{"formula": "2H-MoS₂", "sg": "P6₃/mmc", "case": "O–H defect pair (O_S–Hᵢ), 2H polytype, at the measured lattice, charge +1, atom: Mo with 1 O at 2.17 Å and 5 S at 2.39 to 2.40 Å, 2.2 Å from the defect", "xc": "PBEsol ΔSCF on r²SCAN geometries", "remark": "such values missed their lab check, which had only other elements", "Mo 3d BE shift vs. pristine crystal [eV]": 0.62}